PBE run on CrSSe, sheet finished: density of states within about 0.2 eV of the Fermi energy = 0.722 states/eV per atom, electron spin polarization in an energy window around E_F = 85.06 %, maximum local spin moment = 2.421 μB
RPBE run on ordered PtGe0.5Si0.5 (P21/m), (010)-plane biaxial strain: +1.5%, cell clamped out of plane finished: density of states within about 0.2 eV of the Fermi energy = 0.281 states/eV per atom
PBEsol run on Hf2WSiC4 (P3m1), at 2 GPa finished: density of states within about 0.2 eV of the Fermi energy = 0.458 states/eV per atom
optB88-vdW run on cubic titanium(IV) carbide finished: density of states within about 0.2 eV of the Fermi energy = 0.150 states/eV per atom
LDA run on V6AsN2 (P312) finished: density of states within about 0.2 eV of the Fermi energy = 0.756 states/eV per atom
PBEsol run on RuCoNiSi6 (P3m1), -1.5% biaxial strain in the (0001) plane finished: density of states within about 0.2 eV of the Fermi energy = 0.367 states/eV per atom
r²SCAN+rVV10 run on ordered Sn0.4Si0.6C (R3m) finished: density of states within about 0.2 eV of the Fermi energy = 0.135 states/eV per atom
r2SCAN run on W2CoPt intermetallic (Pmm2) finished: density of states within about 0.2 eV of the Fermi energy = 0.534 states/eV per atom, ⟨v_F⟩ = 4.831 10⁵ m/s
PBE run on titanium molybdenum nitride (TiMoN2) (P-6m2), in the unit cell of ZrMoN2 finished: density of states within about 0.2 eV of the Fermi energy = 0.266 states/eV per atom, ⟨v_F⟩ = 1.914 10⁵ m/s
PBE run on NiAs-type molybdenum mononitride, uniaxially strained by +1.5% along [1-100], zero transverse strain finished: density of states within about 0.2 eV of the Fermi energy = 0.491 states/eV per atom, ⟨v_F⟩ = 6.653 10⁵ m/s, strain energy = 3.848 meV atom⁻¹, axial stress under uniaxial loading (tensile positive) = 8.086 GPa
LDA run on ordered In0.8Ga0.2Sb0.2As0.8 (I4mm) (remark: doubtful: it relaxed to a cell whose proportions differ from the given one's by over 8%) finished: density of states within about 0.2 eV of the Fermi energy = 0.551 states/eV per atom
PW91 run on CoPdNi intermetallic (P3m1) finished: density of states within about 0.2 eV of the Fermi energy = 1.187 states/eV per atom, ⟨v_F⟩ = 3.097 10⁵ m/s, electron spin polarization in an energy window around E_F = -71.39 %, maximum local spin moment = 1.857 μB
PBE run on LaNdH6 (R-3m) (remark: doubtful) finished: density of states within about 0.2 eV of the Fermi energy = 0.176 states/eV per atom, electron spin polarization in an energy window around E_F = 85.84 %
WC+SOC run on Cu3In intermetallic (Pm-3m) finished: density of states within about 0.2 eV of the Fermi energy = 0.290 states/eV per atom, ⟨v_F⟩ = 11.46 10⁵ m/s
PBEsol run on C11b tungsten silicide, uniaxial strain ∥ [001]: -2% finished: density of states within about 0.2 eV of the Fermi energy = 0.079 states/eV per atom, strain energy = 9.396 meV atom⁻¹, axial stress under uniaxial loading (tensile positive) = -11.41 GPa
r²SCAN+rVV10 run on SnMoS2Se2 (P3m1), -0.8% biaxial strain in the (0001) plane finished: density of states within about 0.2 eV of the Fermi energy = 0.215 states/eV per atom